Computed values

At the transition-state theory on rev-vdW-DF2//r2SCAN+rVV10 (no better than guessing on published processes) level, the initial uptake of HfCl4 after the inhibitor acetic acid (100 Pa; a full layer wherever it stays) on bare Cu(111) versus AlN(0001), with NH2 on three in four of the top Al atoms and NH3 on the rest (precursor at 10 Pa) (remark: this method missed its lab check on sticking probabilities; first steps on ideal surfaces, not a film's selectivity; this approach missed its lab check on selectivity; uptake on Cu(111) is rough) shows a log10 of the uptake rate on Cu(111) over that on AlN (150 °C) of 0.6 and a log10 of the uptake rate on Cu(111) over that on AlN (250 °C) of 0.4.